We ran r2SCAN+rVV10 with PBEsol's Born charges and ε∞ on a (110) superlattice of rock-salt MgO and BeO (1 and 1 cation planes in turn, stress-free, space group P21, pseudocubic axes a ≤ b, single domain at 0 K and fixed strain) (remark: not checked against measurements; the rock-salt cell is probably only metastable; r2SCAN+rVV10 misses the rise in permittivity seen in real (Be,Mg)O films) and found that its minimum principal static relative permittivity is 6.83, its middle principal value of the diagonalised static permittivity tensor is 7.84 and its static dielectric constant κ along the highest-permittivity principal axis is 8.19. When a Ga atom (neighbours O at 1.82, 1.83 and 1.87 Å; H at 1.71 Å; nearest metal Ga at 2.82 Å; 1.68 Å from the defect) at an O vacancy holding one H (charge 0; as H on metal; the missing O was bonded to 3 Ga; nearest metals Ga at 1.7 Å, Ga at 1.9 Å, Ga at 2.2 Å, Zn at 3.1 Å and Ga at 3.1 Å) in amorphous Ga-Zn oxide (Ga:Zn = 2:1) is calculated with r2SCAN meta-GGA (remark: a learned potential made the glass; this form is never the stable one in HSE06), the s-projected atomic spin population (PAW sphere) is 0.004 electrons, the p component of the local spin magnetization in the PAW sphere is 0.014 electrons and the d-orbital spin population in the atom's PAW sphere is 0.017 electrons. When La-doped zinc-blende Al₀.₈₃Sc₀.₁₇N (2.08% of cations replaced) (fully relaxed Al₃₉Sc₈LaN₄₈ supercell, one special quasi-random structure) is calculated with DFT (PBEsol) (remark: the same calculation in HSE06 missed its lab check), the calculated bandgap energy (counting any defect levels) is 2.53 eV. When *Ti(NH₃)Cl₂ → *Ti(NH₂)Cl₂ + *H on the N/Ti-terminated TiN(100) facet is calculated with harmonic transition-state theory on r2SCAN+rVV10//rev-vdW-DF2 (remark: the same calculation in rev-vdW-DF2 missed its lab check on barriers), the log10(kf/s⁻¹) at 200 °C is 6.2, the log10(kf/s⁻¹) at 300 °C is 7.3, the log10(kf/s⁻¹) at 400 °C is 8.0 and the log10 of the reverse rate coefficient in s⁻¹ per surface site at 300 °C, for unit coverages of the reacting species is 2.3. When gaseous CClBrI2 (name: bromochlorodiiodomethane) is calculated with B2GP-PLYP-D3(BJ)//ωB97X-D3(BJ) (remark: not checked against measurements), the AIE (cation rearranges) is 9.08 eV, the vertical electron affinity EA_v is 1.14 eV, the adiabatic electron affinity is 1.83 eV and the VDE of the anion is 2.64 eV. We ran TASK on hexagonal Au₂InGa₂ (space group P6₃/mmc) (remark: not checked against measurements) and found that its resistivity–mean free path product for transport along a, constant-λ approximation is 10.4 ×10⁻¹⁶ Ω m², its ρ₀λ product along c (constant mean free path approximation) is 20.2 ×10⁻¹⁶ Ω m² and its directionally averaged resistivity–mean free path product, constant-λ approximation is 12.4 ×10⁻¹⁶ Ω m². When an O atom (bonded to 2 In, 1 Ga and 1 Zn at 1.83 to 2.42 Å) in In-Ga-Zn oxide (amorphous, 2:2:1 metal atomic ratio) (pristine structure from quench run 5) is calculated with LAK on r2SCAN geometries (remark: such values missed their lab check; a learned potential made the glass), the NQCC C_Q for ¹⁷O is 2.67 MHz. We ran r2SCAN+rVV10 on the ligand transfer F* + Al(CH3)3 → CH3* + AlF(CH3)2, which hands CH3 to a top Al atom (originally bonded to 3 O and 3 F) on surface-fluorinated α-Al₂O₃(0001), 15.3 F nm⁻² (1.37 nm² slab cell) and found that its interatomic C-Al distance in the activated complex (bond made by the reaction) is 2.06 Å, its interatomic Al-F distance in the activated complex (bond made by the reaction) is 1.99 Å, its Al-C separation at the saddle point (bond broken in the reaction) is 2.16 Å, its F-Al interatomic distance at the saddle point, shorter of two bonds the reaction breaks is 1.76 Å, its F-Al interatomic distance at the saddle point, longer of two bonds the reaction breaks is 2.12 Å and its lower bound on the imaginary frequency of the first-order saddle point is 77 cm⁻¹.